The band of the O-H stretch of OH bonded to Si (one mode per cell) at the reacting site after the step O-H* + HfCl4 → O-HfCl3* + HCl on α-quartz SiO2(10-10) with a vicinal silanol density of 7.6 nm⁻² (computational cell 1.3 nm² in area) was studied in rev-vdW-DF2 (remark: not checked against measurements; the product may have lower forms), where its IR band intensity per simulation cell (electric field along the surface normal) equals 39 km/mol.